(-111) face of monoclinic-phase HfO2 hydroxylated to 2.3 terminal and 2.3 bridging OH nm⁻² with 2.3 coadsorbed H2O nm⁻², surface Hf atom (bonded to 6 O, and to O of the adsorbate; 1.9 Å below the adsorbate-free surface's top heavy atom) beside reacted hexafluoroacetylacetone (enol) (split into C5HF6O2 (on Hf) and H (on O)), surface concentration Γ = 0.76 nm⁻² | r2SCAN ΔSCF on r2SCAN+rVV10 geometries (remark: its lab check passed, but had no case like this; its calibration, in a metal, may not carry over; other products may be lower; less sure for a transition metal in a compound) | E_B(Hf 4f7/2) (adsorbate-free surface E_vac = 0, calibrated to one experimental line): 21.34 eV